[SevenNet-0 (machine-learned potential)] CoCuSi2 [Pmc21] (remark: doubtful: it relaxed to a cell whose proportions differ from the given one's by over 8%): E_f = -0.3 eV/atom
[DFT (LDA)] Ni2PClBr2 [Pmm2] (remark: doubtful: it includes the strain energy of another functional's geometry): E_f = -0.4 eV/atom
[DFT-PBE] Hf2ZrS6 [P-31m], 2D slab, 1 layer (remark: doubtful: it includes the strain energy of another functional's geometry): E_f = -1.6 eV/atom
[DFT-PBE] TaNbO3 [Cm] (remark: doubtful: it includes the strain energy of another functional's geometry): E_f = -2.2 eV/atom
[PBE+D3(BJ)] HfSn2Se6 [C2/m], 2D slab, 1 layer: E_f = -0.6 eV/atom
[SevenNet-l3i5 (machine-learned potential)] ordered Sn0.5Si0.5O2 [Cmmm]: E_f = -2.0 eV/atom
[DFT-PBEsol] Pb2Si4C5Ge [Cm]: E_f = 0.5 eV/atom
[DFT-PBE] Nb6GaGe [Pm-3]: E_f = -0.2 eV/atom
[PBE+D3(BJ)] Ga4TeSe2S [P2/m]: E_f = -0.5 eV/atom
[LAK] MgAgAs-type ScAuSn (remark: doubtful: it includes the strain energy of another functional's geometry): E_f = -0.7 eV/atom
[MACE-MPA-0 (machine-learned potential)] TiTaCo2Si2 [Pmn21]: E_f = -0.8 eV/atom
[DFT (LDA)] ZrVCoSi2 [I-4m2] (remark: doubtful: it includes the strain energy of another functional's geometry): E_f = -0.6 eV/atom